First-principles data

| crystal | system | functional | remark | segregation energy E$_{seg}$ (zero: solute substituting in bulk RuAl, negative: bound) [eV] |
|---|---|---|---|---|
| Mo_Ru at the Σ5 (310)[001] STGB of CsCl-type RuAl | substituting on the most compressed Ru site, one solute atom per 0.84 nm² | r²SCAN | not checked against measurements | 0.59 |